clean (100)-oriented MgO surface, surface Mg atom (bonded to 5 O, and to O of the adsorbate; level with the adsorbate-free surface's top heavy atom; one of 3 alike) beside intact adsorbed Mo(CO)6, surface coverage 0.71 nm⁻² by r2SCAN ΔSCF on r2SCAN+rVV10 geometries (remark: its lab check passed, but had no case like this; a bond of the surface opens) -> core-level Mg 2p3/2 binding-energy shift (relative to the substrate's own line) 0.66 eV, initial-state part of the Mg 2p3/2 shift (relative to the substrate's own line) 0.48 eV, final-state (screening) part of the Mg 2p3/2 shift (relative to the substrate's own line) 0.18 eV